Calculations on a surface Si atom (bonded to 3 Si, and to O of the adsorbate; 0.4 Å below the adsorbate-free surface's top heavy atom) beside intact adsorbed HCHO on clean Si(100)-p(2×2) with buckled dimers (θ = 0.85 nm⁻²) with r²SCAN+rVV10 yield a shortest bond length Si-Si of 2.33 Å, a longest bond length Si-Si of 2.35 Å and a bond length Si-O (to the adsorbate) of 1.68 Å.